DFT results

formula	case	method	DOS within ~0.4 eV of EF [states/eV per atom]
orthorhombic iron tetraboride	Ni_Fe, 1 in 8	r²SCAN+rVV10	0.313